{"formula": "the reaction CH2CH* → CH2* + CH* on Al/Co-terminated CoAl(110)", "xc": "RPBE//rev-vdW-DF2", "forward activation barrier from the adsorbed reactant [eV]": 1.31}
{"formula": "RuCp2 adsorbed on bare β-Si3N4(0001)", "case": "coverage 0.67 per nm², intact", "xc": "RPA+rSE@PBEsol//r2SCAN+rVV10", "remark": "not checked against measurements; partly dissociated, with a bond stretched by over 18%; the surface is metastable, as it has a lower form", "energy of adsorption, negative when adsorption is favorable [eV]": -2.38}
{"formula": "hydroxylated α-Al₂O₃(0001) with a bridging OH density of 15.3 nm⁻²", "case": "band of the C-H stretch of CH bonded to two C (the higher in wavenumber of 2 such; one mode per cell) at the reacting site after the step O-H* + Hf(MeCp)2Me(OMe) → O-Hf(MeCp)2(OMe)* + CH4, 1.4 nm² cell", "xc": "PBEsol", "remark": "not checked against measurements; the product may have lower forms; rough, from few k-points", "total in-plane IR intensity per cell (both components added) [km/mol]": 2.8}
{"formula": "bare W(110)", "case": "reaction BuNH2 → C4H10N* + H* (by N-H scission; BuNH2 = butylamine), 1.13 nm² cell", "xc": "rev-vdW-DF2//r2SCAN+rVV10", "remark": "not checked against measurements", "E(adsorbed products) − E(separated reactants) [eV]": -2.35}
{"formula": "Ru(0001) with a quarter monolayer of atomic oxygen adsorbed at hcp hollows in a (2×2) arrangement", "case": "C atom (in C3H9Si; bonded to 3 H and Si; one of 3 alike) of the adsorbed product of the step SiMe3(NMe2) → SiMe3* + NMe2*, coverage 0.99 per nm²", "xc": "r2SCAN ΔSCF on r2SCAN+rVV10 geometries", "remark": "not checked against measurements; the product may have lower forms", "initial-state C 1s CLS (ref.: C bonded to 3 H and Si in gas-phase DMATMS, work function Φ of the adsorbate-free surface added) [eV]": 1.25}
{"formula": "a free-standing (111) film of 2 cation layers cut from monoclinic (P21/c) HfO2", "case": "in-plane lattice relaxed, with areas as cut, bare", "xc": "LDA on r2SCAN+rVV10 geometries", "remark": "not checked against measurements; the film left that phase as it relaxed, and what it became depends on the search", "slab energy in excess of the bulk crystal divided by the total area of both surfaces [J m⁻²]": 1.028, "ΔE vs. bulk monoclinic (P21/c) [meV per cation]": 779.8, "absolute value of the vacuum-level discontinuity across the film [eV]": 0.00}
{"formula": "gas-phase DEA reaction SnFI + e⁻ → SnF⁻ + I", "xc": "PBE0-D3(BJ)//ωB97X-D3(BJ)", "remark": "not checked against measurements", "0 K thermochemical threshold energy [eV]": 1.69}
{"formula": "O interstitial in a TiN(001)/monoclinic HfO₂(010)/TiN(001) stack", "case": "9.4 Å from the electrode's outer plane at interface 1, in the monoclinic HfO2, 9.4×10¹³ per cm²", "xc": "r2SCAN", "remark": "one site in one model; the defect moves or rebonds away from this site", "charge state at the electrode Fermi level [e]": -2, "Bader electron transfer from the defect to the electrode": -0.89, "Q_Bader(O) [e]": -1.39, "minimum bond length at the O atom (O–Hf bond) [Å]": 2.15}
{"formula": "gas-phase dissociative electron attachment e⁻ + SnMe2(NH2)2 → SnMe2(NH2)⁻ + NH2", "xc": "r2SCAN-D4//ωB97X-D3(BJ)", "remark": "not checked against measurements", "0 K thermochemical threshold energy [eV]": 1.41}
{"formula": "amorphous SiO2 with 4.1 OH per nm²", "case": "reaction O-[C3H9Si]* + MoOF4 → O-MoOF3* + [C3H9Si]F at a full inhibitor layer of (dimethylamino)trimethylsilane (bound by SiMe3(NMe2) + H* → SiC3H9* + C2H7N; 2.8 per nm²), 1.45 nm² cell", "xc": "ωB97M-V//r2SCAN+rVV10", "remark": "not checked against measurements; an unconfirmed saddle; one patch of a glass that a learned potential made; the slab has a lower form", "ETS − E(separated reactants) [eV]": 0.51, "activation barrier relative to the adsorbed state [eV]": 1.00}
{"formula": "B at the Σ5 (310)[001] symmetric tilt grain boundary in fcc Cu", "case": "one solute atom per 0.81 nm²", "xc": "r2SCAN", "remark": "not checked against measurements", "surface segregation energy from an interstitial site in bulk Cu, solute at its most stable site on either fracture surface (negative if bound) [eV]": -1.10}
{"formula": "scission of surface-bound CH₃CCH₂ into surface-bound CH₃ and CH₂C on the N/Ti termination of TiN(100)", "xc": "rev-vdW-DF2", "remark": "this method missed its lab check", "forward activation barrier from the adsorbed reactant [eV]": 1.44}
{"formula": "rutile TiO2 with 1 Ge for Ti in 8 formula units", "case": "(101) film clamped to the lattice of SnO2, space group P1, the ideal rutile cell's axes", "xc": "LDA", "remark": "not checked against measurements; undoped rutile TiO2 comes out much too soft; includes local shifts around the defects", "average a-axis polar displacement of titanium atoms [Å]": 0.061, "average polar displacement of Ti along b [Å]": 0.061, "average c-axis polar displacement of titanium atoms [Å]": 0.046}
{"formula": "wurtzite-type Al₀.₇₅Sc₀.₂₅N with lutetium substituted on 2.08% of the cation sites", "case": "stress-free, one quasi-random Al35Sc12LuN48 cell", "xc": "r2SCAN+rVV10", "mean Bader charge on Al atoms [e]": 2.50, "mean Bader charge on Sc atoms [e]": 1.88, "mean Bader charge on Lu atoms [e]": 1.91, "mean Bader charge on N atoms [e]": -2.33}
{"formula": "amorphous oxide of In and Ga in the atomic ratio 1:2", "case": "O atom (neighbours Ga at 1.80 Å (which has 4 O), Ga at 1.87 Å (5 O), In at 2.19 Å (6 O); 2.49 Å from the defect) at an O vacancy (charge +2; the missing O was bonded to 2 In and 2 Ga; nearest metals In at 2.1 Å, Ga at 2.4 Å, Ga at 2.5 Å, In at 2.5 Å and Ga at 3.6 Å)", "xc": "r2SCAN", "remark": "such values missed their lab check; a learned potential made the glass", "C_Q(¹⁷O) [MHz]": 6.73, "EFG asymmetry parameter η": 0.64}
{"formula": "InP", "sg": "F-43m, No. 216", "case": "1/2[110](001) slip, between atomic planes 1.48 Å apart", "xc": "r2SCAN", "remark": "not checked against measurements", "γus (normal relaxation only) [mJ/m²]": 1945, "fractional slip displacement at the energy maximum, relaxed only along the plane normal": 0.5, "theoretical shear strength from the maximum slope of the γ-surface slip path, with relaxation only perpendicular to the slip plane [GPa]": 16.41}
{"formula": "GaP", "sg": "F-43m, No. 216", "case": "Te substituting for P at the (111) coherent twin boundary, a rotation twin, charge +1", "xc": "PBEsol on rescaled r2SCAN geometries (VASP)", "remark": "not checked against measurements; uncertain by about 0.005 eV from the potential step across the fault", "dopant segregation energy at the site closest to the fault plane, taken from the side of the polar fault with the lower dopant energy, negative values meaning segregation is favored [eV]": -0.035}
{"formula": "amorphous oxide with a metal composition of In:Ga:Zn = 1:1:4", "case": "Ga atom (bonded to 5 O at 1.87 to 2.09 Å), defect-free, quenched sample 1", "xc": "HSE06 on r2SCAN geometries", "remark": "such values missed their lab check; a learned potential made the glass", "⁷¹Ga NMR quadrupolar coupling parameter C_Q [MHz]": 22.4}
{"formula": "Ti₂N", "sg": "P4₂/mnm, No. 136", "case": "N-site Sn (Sn(N))", "xc": "r2SCAN", "atomic magnetic moment of tin [Bohr magnetons]": 0.0, "trace of the relaxation volume tensor [Å^3]": 29.0, "nearest Sn–Ti separation [Å]": 2.40}
{"formula": "glassy InGaZnO₄", "case": "In atom (with a share of the trapped electrons; neighbours O at 2.07 and 2.19 Å; nearest metal Zn at 2.67 Å; 1.97 Å from the defect) at an O vacancy holding one H (charge -1; as H on metal; the missing O was bonded to 3 In and 1 Zn; nearest metals Zn at 1.6 Å, In at 2.0 Å, In at 2.3 Å, In at 2.5 Å and Ga at 3.6 Å)", "xc": "LAK ΔSCF on r2SCAN geometries", "remark": "not checked against measurements; a learned potential made the glass; metals trap two of the electrons, and in HSE06 such forms are almost never as stable as charge +1; without the cell's charged background, about 0.2 eV higher per unit of positive charge", "ΔBE(In 3d) relative to the In mean in the defect-free film [eV]": -0.10}
{"formula": "fluorite-type CoSi₂", "sg": "Fm-3m, No. 225", "case": "diffusion of the Re(Co)-Va(Co) complex, path: the lowest for long-range travel", "xc": "r2SCAN", "remark": "not checked against measurements", "migration barrier [eV]": 2.50, "volume of migration, defined as +∂Em/∂p [Å^3]": 4.1, "strain derivative of the migration barrier for biaxial strain in the (001) plane (tensile positive), minimum over orientations [meV/%]": -148, "rate of change of the diffusion barrier with equibiaxial tensile strain in the (001) plane, highest value over orientations [meV/%]": 52, "min. dE_m/dε over orientations (uniaxial stress ∥ [100], tensile ε > 0) [meV/%]": -70, "largest (most positive) strain coefficient of the migration energy among orientations, under uniaxial tension along [100] [meV/%]": 55}
{"formula": "GaN (P63mc) with Te on 2.08% of the N sites (9.2×10²⁰ cm⁻³)", "case": "periodic array of neutral dopants, at the undoped r2SCAN lattice, no spin-orbit coupling", "xc": "HSE06 on r2SCAN geometries", "remark": "this method missed its lab check", "Burstein–Moss shift of the undoped host at the same electron concentration in the rigid-band approximation [eV]": 1.324, "optical effective mass for the same electron doping modeled by a rigid Fermi-level shift in the undoped host [mₑ]": 0.406, "unscreened free-carrier plasma energy from rigid filling of the undoped host's conduction bands to the same electron concentration [eV]": 1.76}
{"formula": "N on O's site in amorphous Ga-Zn oxide (Ga:Zn = 2:1)", "case": "at an O site originally bonded to Ga at 1.86 Å, Ga at 1.92 Å, Ga at 2.02 Å, Fermi level at the conduction band minimum, against ½N2 and ½O2", "xc": "HSE06", "remark": "a learned potential made the glass; not checked against measurements, and a related check on crystals missed; a single hole may be bound too weakly; one site in one model", "formation energy at charge 0 [eV]": 4.62}
{"formula": "amorphous oxide with a metal composition of In:Ga:Zn = 1:1:2", "case": "In atom (bonded to 5 O; 3.33 Å from the defect) at interstitial H (charge -1; as a hydroxyl; nearest metals In at 2.5 Å, In at 2.6 Å, Zn at 2.6 Å, Zn at 2.8 Å and In at 2.9 Å)", "xc": "HSE06 on r2SCAN geometries", "remark": "such values missed their lab check, which had only other elements; a learned potential made the glass; metals trap two of the electrons, and in HSE06 such forms are almost never as stable as charge +1", "quadrupole coupling constant C_Q of ¹¹⁵In [MHz]": -233}
{"formula": "the aqueous cleavage of the Si-Si bond of Si(SiH3)(PH2)(OH)-SiH3 (a cluster model of silicon with phosphorus) by water", "case": "3 further explicit waters, in pure water, associative path", "xc": "DLPNO-CCSD(T)/CBS//B3LYP-D4 plus ωB97M-V/SMD solvation", "remark": "this method missed its lab check", "reactant-complex free energy at 25 °C, referenced to the free reactants [kJ/mol]": 17.2, "Gibbs free energy of the intermediate (adduct) relative to the separated reactants at 25 °C [kJ/mol]": 109.0, "relative Gibbs energy of TS2 at 25 °C (Si-Si bond cleavage and 2 H transfers, separated reactants = 0) [kJ/mol]": 122.5, "Gibbs free energy of the product complex relative to the separated reactants at 25 °C [kJ/mol]": -71.8}
{"formula": "Ge", "sg": "Fd-3m, No. 227", "case": "Ge PKA, bonded to 4 Ge, 144-atom cell at 0 K, kicked along [-1 0.19 0], 47° from pointing at a bonded neighbour, on a line that passes 1.5 Å from the Ge atom 4.5 Å ahead", "xc": "r2SCAN molecular dynamics", "max. KE of any other atom (E_PKA = 18.8 eV) [eV]": 2.9, "max. KE of any other atom (E_PKA = 20.6 eV) [eV]": 3.3}
{"formula": "elementary step CH₂C(CH₂)OH* + * → CH₂C(CH)OH* + H* on Ni(111)", "xc": "optB88-vdW//rev-vdW-DF2", "remark": "the same calculation in rev-vdW-DF2 missed its lab check", "forward activation barrier from the adsorbed reactant [eV]": 0.57}
{"formula": "isolated neutral Sc–Mo atom pair", "case": "lowest electronic state found, relative to the separate atoms", "xc": "scalar-relativistic PBE0", "remark": "not checked against measurements", "pair interaction energy at an interatomic distance of 0.6 Å [eV]": 874.8, "pair interaction energy at an interatomic distance of 0.7 Å [eV]": 520.7, "pair interaction energy at an interatomic distance of 0.8 Å [eV]": 305.1, "pair interaction energy at an interatomic distance of 0.9 Å [eV]": 181.2, "pair interaction energy at an interatomic distance of 1 Å [eV]": 111.1, "pair interaction energy at an interatomic distance of 1.1 Å [eV]": 68.70}
{"formula": "clean rutile SnO₂(110) surface after O → 2 Cl exchange at 0.8 O sites per nm²", "case": "1.29 nm² cell", "xc": "r2SCAN+rVV10", "remark": "sensitive to the slab's thickness", "back bonds broken per computational cell": 0.0}
{"formula": "β-Ga₂O₃", "case": "O-site N neighboring O-site N (N(O)–N(O)), in its lowest form at each charge", "xc": "HSE06", "remark": "not checked against measurements", "relaxation volume ΔV_rel of the 0 charge state [Å^3]": 2.4, "strain derivative of the formation energy in charge state 0 under tensile biaxial strain in the (001) plane [meV/%]": -188, "strain derivative of the defect formation energy under uniaxial tension along [100], charge state 0 [meV/%]": -86}
{"formula": "gas-phase reaction CF2O → CFO + F", "xc": "ωB97M(2)//PBE0-D3(BJ)", "heat of reaction, ΔH, at 298 K [kJ/mol]": 504.7}
{"formula": "amorphous oxide of In and Ga in the atomic ratio 1:1", "case": "O atom (bonded to 1 In and 2 Ga; 2.89 Å from the defect) at interstitial H (charge +1; as a hydroxyl; nearest metals In at 2.7 Å, Ga at 2.7 Å, In at 2.7 Å, Ga at 2.8 Å and In at 2.9 Å)", "xc": "r2SCAN", "remark": "not checked against measurements; a learned potential made the glass; includes a lasting rearrangement of the glass; without the cell's charged background, about 0.2 eV higher per unit of positive charge; with the core hole its sign may differ", "initial-state O 1s core-level binding energy shift relative to the O average in the defect-free film [eV]": 0.32, "initial-state oxygen 1s core-electron binding energy minus that of the same atom without the defect [eV]": 0.35}